Computed values

Ta5WFe4 (space group P4/mmm), at 3 GPa; HSE06 hybrid DFT; density of states within about 0.2 eV of the Fermi level: 0.517 states/eV per atom; spin polarisation near the Fermi level: 29.39 %; largest spin moment on one atom: 2.553 μB
RbHf2Cl6 (space group P-31m); v2-sregTM; density of states within about 0.2 eV of the Fermi level: 0.914 states/eV per atom
Ti3MnS6 (space group R-3); DFT (PBEsol); density of states within about 0.2 eV of the Fermi level: 0.443 states/eV per atom; spin polarisation near the Fermi level: -22.68 %; largest spin moment on one atom: 2.810 μB
InPu2Rh2 (space group #127); HSE06 hybrid DFT; density of states within about 0.2 eV of the Fermi level: 0.343 states/eV per atom; spin polarisation near the Fermi level: -7.22 %; largest spin moment on one atom: 4.681 μB
Fe4Si3Ti (space group #123); DFT-LDA; density of states within about 0.2 eV of the Fermi level: 0.271 states/eV per atom
Ge2SSe3 (space group #6); DFT-LDA; density of states within about 0.2 eV of the Fermi level: 0.282 states/eV per atom
Al3Ta2 (space group #63), at p = 20 GPa; DFT-LDA; density of states within about 0.2 eV of the Fermi level: 0.532 states/eV per atom
VB (space group Pnma), on the lattice of MnB; r2SCAN meta-GGA; density of states within about 0.2 eV of the Fermi level: 0.218 states/eV per atom
Cu2Ni2Zn (space group #166); optB88-vdW; density of states within about 0.2 eV of the Fermi level: 0.916 states/eV per atom; spin polarisation near the Fermi level: -54.70 %; largest spin moment on one atom: 0.386 μB
V2TaC2 (space group C2/c); BEEF-vdW; density of states within about 0.2 eV of the Fermi level: 0.587 states/eV per atom
Fe3CoMnNi (space group P4mm), +1.6% biaxial strain in the (001) plane, other dimensions held; rMS-RPBEl; density of states within about 0.2 eV of the Fermi level: 1.012 states/eV per atom; spin polarisation near the Fermi level: -39.12 %; largest spin moment on one atom: 2.956 μB
Ca6OTl2 (space group #225); HSE06 hybrid DFT; density of states within about 0.2 eV of the Fermi level: 0.883 states/eV per atom; elastic constant C11: 9.03 GPa; elastic constant C12: 47.34 GPa; elastic constant C44: 35.13 GPa
Hf2Si (space group #140), +3% [100] uniaxial strain, lateral dimensions fixed; r2SCAN meta-GGA; density of states within about 0.2 eV of the Fermi level: 0.364 states/eV per atom; energy relative to the unstrained cell: 13.59 meV/atom; uniaxial stress, positive in tension: 7.699 GPa
Se2SnTe2Zr (space group #8); DFT-LDA; density of states within about 0.2 eV of the Fermi level: 0.283 states/eV per atom
CoCu5Pt2 (space group #139), at the lattice parameters of CoPt2Ni5; DFT (PBEsol); density of states within about 0.2 eV of the Fermi level: 0.878 states/eV per atom; largest spin moment on one atom: 1.366 μB
V7Rh (space group I4/mmm), -2% biaxial strain in the (001) plane; r2SCAN meta-GGA (remark: doubtful: the average over energy may be far from the value at the Fermi level itself, and can even change the other way); density of states within about 0.2 eV of the Fermi level: 0.835 states/eV per atom